With r2SCAN, we obtain for ZnTa2N4(110) surface (Fd-3m) (terminated by a half-occupied layer of Ta, with N beneath) a mean of the two principal surface stresses (tension positive) of -1.1 N/m. With r2SCAN+U, we obtain for MnGe2F6(10-1) surface (P21/c) (F-terminated, with F and F beneath) a mean of the two principal surface stresses (tension positive) of 0.6 N/m. Calculations on Zn4MnS5(010) surface (Cm) (Zn4MnS5-terminated, with Zn4MnS5 beneath) with r2SCAN yield a mean of the two principal surface stresses (tension positive) of 0.2 N/m. With r2SCAN+rVV10, we obtain for Bi2GeS4(001) surface (Pnma) (terminated by 2 S, with Ge beneath) a mean of the two principal surface stresses (tension positive) of 0.5 N/m.